When Sr3SnS (strontium tin sulfide) (Pm-3m, no. 221) is calculated with LDA, the G_H is 26.42 GPa, the isotropic Young's modulus in the Voigt–Reuss–Hill (VRH) scheme is 65.02 GPa, the C11 is 103.7 GPa, the C12 is 8.45 GPa, the C44 is 17.42 GPa and the ν_VRH is 0.230.